Crystal; System; Functional; Remark; Surface stress along the cell's 5.04 Å edge (positive if tensile) [N/m]; Surface stress perpendicular to the cell's 5.04 Å edge (positive if tensile) [N/m]; Magnitude of the shear surface stress along the cell's 5.04 Å edge [N/m]
a free-standing (110) film of 6 cation layers cut from tetragonal (P42/nmc) HfO2; indexed on a 3.6 × 3.6 × 5.2 Å cell, with 2 NH3 taken up on each face per 26 Å² cell; r²SCAN+rVV10; "not checked against measurements; it may have no barrier to the lower form; only metastable"; -1.76; -2.02; 0.01